Q: What does optB88-vdW give for Au<sub>2</sub>InSb (P4/mmm)?
A: The density of states within about 0.2 eV of the Fermi level is 0.418 states/eV per atom and the mean Fermi velocity is 10.32 10⁵ m/s.